AlSn4, (001) film, about 13 Å thick, with Ge for the outermost Sn
functional: PBEsol
mean nearest-neighbour (NN) spacing: 2.755 Å
z<sub>max</sub> − z<sub>min</sub> of the atomic positions: 10.82 Å
nearest-neighbour separation between a substitutional atom and the host film: 2.590 Å

NiWO4 (P2/c), Al substituting for Ni, 1 in 4
functional: PBEsol
remark: not the ground state
net spin magnetisation per cell: 5 Bohr magnetons
largest single-site spin moment (m<sub>max</sub>): 1.377 Bohr magnetons

Co<sub>3</sub>Ga<sub>2</sub>Ge<sub>2</sub> (Immm)
functional: r2SCAN
E<sub>form</sub>: -0.08 eV/atom

NbPt<sub>2</sub> (Immm), (100) surface, slab thickness = 5.6 Å
functional: HSE03+SOC
remark: doubtful: it includes the strain energy of another functional's geometry
γ<sub>surf</sub>: 2.43 J/m^2

Ti<sub>3</sub>Cu<sub>2</sub> (I4/mmm), (101) surface, slab thickness = 12.0 Å
functional: HSE06
remark: doubtful: it includes the strain energy of another functional's geometry
γ<sub>surf</sub>: 2.20 J/m^2

ScAuGa (P63/mmc), neutral Ga-on-Sc antisite, 36-atom cell, from the pure elements
functional: PBEsol
remark: doubtful
defect formation enthalpy ΔH<sub>f</sub>: 1.98 eV

CoNiSi (Pnma), (110) surface, slab thickness = 7.3 Å
functional: HSE03
calculated band gap: 0.00 eV

CaRuCoAs<sub>2</sub> (I-4m2)
functional: PBEsol+DMFT
long-time d-shell moment in the paramagnet (maximum over sites): 0.142 Bohr magnetons
maximum short-time (τ = 0) d-shell moment: 1.445 Bohr magnetons
mass enhancement factor: 1.182

ordered Hf<sub>0.5</sub>Zr<sub>0.5</sub>Ga (I-4m2), (001) surface, slab thickness = 10.1 Å
functional: PBEsol
work function: 3.18 eV

NbMo<sub>2</sub>Se<sub>6</sub> (Cm)
functional: HSE06+D3(BJ)
calculated band gap: 0.00 eV

Ag<sub>3</sub>Al<sub>5</sub> (P2/m), neutral silver monovacancy (next to 6 Ag and 6 Al), supercell of 32 atoms
functional: HSE06
density of states within about 0.4 eV of the Fermi energy: 0.263 states/eV per atom

Au<sub>2</sub>PdSn (I-4m2), (100) surface, slab thickness = 8.2 Å
functional: HSE12s
calculated band gap: 0.00 eV